{"compound": "WSiO₅", "space_group": "C2/c, monoclinic", "system": "conduction electrons", "method": "r²SCAN with spin–orbit coupling", "Seebeck coefficient α for a doping density of 1e+18/cm³ at 300 K [μV K⁻¹]": -642, "Seebeck coefficient α for a doping density of 1e+19/cm³ at 300 K [μV K⁻¹]": -444, "Seebeck coefficient α for a doping density of 1e+20/cm³ at 300 K [μV K⁻¹]": -252, "Seebeck coefficient α for a doping density of 1e+21/cm³ at 300 K [μV K⁻¹]": -90}
{"compound": "HfZr₂Ni₄Sb₄", "space_group": "I4̄2m, tetragonal", "method": "r2SCAN", "elastic constant C11 [GPa]": 223, "elastic constant C12 [GPa]": 68.9, "elastic constant C13 [GPa]": 67.9, "elastic constant C33 [GPa]": 216, "elastic constant C44 [GPa]": 63.4, "elastic constant C66 [GPa]": 70.0}